{"compound": "crystalline Pt3Ta/HfO2 interface", "method": "r²SCAN", "remark": "a learned potential made the glass", "workfunction of the detached gate metal [eV]": 4.803, "unrelaxed Wad [J m-2]": 3.288}